Computed values

[PBEsol with spin–orbit coupling + Landauer transport] the Σ9 (110) twist grain boundary in bcc Ta (remark: the same calculation in r2SCAN missed its lab check; may include another fault beside the boundary): resistance–area product (RA) = 0.995 fΩ m², average electron reflection coefficient = 63.5 %, areal Landauer conductance = 0.6382 ×10¹⁵ S/m²
[transition-state theory on RPBE with PBEsol's prefactor] lone W adatom on the Mn-alloyed Ru(0001) surface, with Mn in 25% of top-layer sites (remark: not checked against measurements; the added element's arrangement is assumed): hopping rate per path in the easiest direction at 25 °C = 5.4e-06 s⁻¹, hopping rate per path in the easiest direction at 100 °C = 0.020 s⁻¹, hopping rate per path in the easiest direction at 250 °C = 220 s⁻¹, hopping rate per path in the easiest direction at 400 °C = 40000 s⁻¹
[HSE06 on r2SCAN geometries] amorphous InGaZnO4 of low density (4.75 g/cm³), O atom (bonded to 1 In and 2 Ga; 3.91 Å from the defect) at an O vacancy holding one H (charge -1; as H on metal; the missing O was bonded to 1 In and 3 Zn; nearest metals Zn at 1.7 Å, In at 2.0 Å, Zn at 2.3 Å, Zn at 3.1 Å and Zn at 3.2 Å) (remark: such values missed their lab check; a learned potential made the glass; it may ionize in a larger cell; metals trap two of the electrons, and in HSE06 such forms are almost never as stable as charge +1): ¹⁷O quadrupole coupling constant (C_Q) = 5.23 MHz
[transition-state theory on optB88-vdW//r2SCAN+rVV10] amorphous SiO2 with 4.1 OH per nm², MoO2Cl2 adsorbed on a full inhibitor layer of acetic acid (bound by AcOH + OH* → C2H3O2* + H2O; 3.4 per nm²), less one molecule per cell,, 1.45 nm² cell (remark: not checked against measurements; one patch of a glass that a learned potential made; the slab has a lower form; with estimated vibrations): Arrhenius activation energy of molecular desorption at 400 °C = 0.83 eV, decadic logarithm of the molecular desorption rate constant in s⁻¹ at 250 °C = 9.6, decadic logarithm of the molecular desorption rate constant in s⁻¹ at 400 °C = 11.4, decadic logarithm of the molecular desorption rate constant in s⁻¹ at 550 °C = 12.5
[r2SCAN molecular dynamics] (100) face of silicon, 2×1 reconstructed and covered with one hydrogen per dimer atom, after gaining 0.8 HF units per square nanometer, recoil ejection of F from the surface, one trajectory with 7.33 eV imparted along the outward normal to the topmost atom, F, held to the surface by 1 F-Si bond, 1.18 nm² surface cell at 0 K: outward z-displacement of F at time 75.3 fs = 3.53 Å
[transition-state theory on ωB97M-V//r2SCAN+rVV10] amorphous HfO2 with 6.7 OH per nm², HfI4 adsorbed on a full inhibitor layer of butanethiol (bound by BuSH + OH* → C4H9S* + H2O; 3.3 per nm²), 1.19 nm² cell (remark: not checked against measurements; one patch of a glass that a learned potential made; with estimated vibrations): Arrhenius activation energy of molecular desorption at 250 °C = 1.57 eV, decadic logarithm of the molecular desorption rate constant in s⁻¹ at 150 °C = 0.1, decadic logarithm of the molecular desorption rate constant in s⁻¹ at 250 °C = 3.7, decadic logarithm of the molecular desorption rate constant in s⁻¹ at 350 °C = 6.1
[HSE06] Si on Sn's site in free-standing monolayer 1T-SnSe2 (remark: one charge is never the lowest in HSE06 (negative U); such values missed their lab check): (2+/+) charge transition level above the VBM = 0.50 eV, (2+/+) charge transition level below the CBM = 1.02 eV, ε(+2/+1) − E_vac = -6.07 eV
[ωB97M(2) with measured sublimation enthalpies] reaction Mo(CH2CHCH2)Cp(CO)2(g) + 5/2 N2H4(g) → Mo(s) + CH2CCH2(g) + 5 HCN(g) + 2 CO(g) + 11/2 H2(g) (remark: the same calculation in ωB97M-V missed its lab check): enthalpy of reaction at 298 K = 6.05 eV
[r2SCAN+rVV10//rev-vdW-DF2] conversion of Al(N(CH3)2)(acac)* to Al(acac)* plus N(CH3)2* on a NiAl(110) slab with a mixed Al/Ni top layer, acac: acetylacetonate (remark: the same calculation in rev-vdW-DF2 missed its lab check): ETS − EIS, with the adsorbed reactant as initial state = 1.25 eV
[r2SCAN-D4//ωB97X-D3(BJ)] the gas-phase dissociative ionization e⁻ + ZrHF3 → ZrF3⁺ + H + 2 e⁻ (remark: not checked against measurements): 0 K thermochemical threshold energy = 10.90 eV
[rev-vdW-DF2] F adatom on Pd(100), 1.6 F atoms per nm², energetically preferred site: signed vertical distance of F above the clean slab's top atoms = 1.59 Å, nearest F–Pd separation = 2.12 Å, Bader charge on F = -0.59 e
[ωB97M-V//ωB97X-D3(BJ)] gaseous TiCp(NMe2), name: (cyclopentadienyl)(dimethylamido)titanium (remark: a ground state's spin is unsure; more diffuse functions might bind the anion more): Ti 3d character of the excess-electron orbital in the relaxed anion = 87 %, C 2p character of the excess-electron orbital in the relaxed anion = 10 %, √⟨r²⟩ of the excess-electron orbital at the anion's equilibrium structure = 1.5 Å